When a (001)-oriented surface of Co$_{3}$PtNi$_{2}$ (#141) (film thickness 10.5 Å) is calculated with GGA-PBEsol (remark: doubtful), the DOS spin polarization near E$_{F}$ is -78.73 %.
We ran r²SCAN on CuAuO$_{2}$ (#194) and found that its E$_{form}$ is -0.49 eV/atom.
We ran TASK on Sr$_{2}$FeTaO$_{6}$ (#14) (remark: not the ground state) and found that its highest spin moment of any atom is 4.256 μB.
When a (110)-oriented surface of orthorhombic BaVS$_{3}$ (film thickness 5.7 Å) is calculated with HISS (remark: doubtful), the valence band maximum below the vacuum level is 4.70 eV.
When a 2D form of Sn$_{4}$SSe$_{7}$ (#8) (2 layers thick) is calculated with HSE03 (remark: doubtful), the E$_{vac}$ − E$_{CBM}$ is 5.13 eV.
When Pb replacing Tl in CsHgTlCl$_{6}$ (#149) (1 out of 6) is calculated with TASK, the total spin magnetic moment of the cell is 1 μB and the highest spin moment of any atom is 0.231 μB.
We ran optB88-vdW on a neutral Pt monovacancy in CrB-type HfPt (supercell of 24 atoms) and found that its DOS near E$_{F}$ (about ±0.4 eV) is 0.591 states/eV per atom.
When a (100)-oriented surface of NbFe$_{4}$B$_{2}$ (#65) (film thickness 6.7 Å) is calculated with HSE, the magnetic moment is 1.56 μ_B/atom.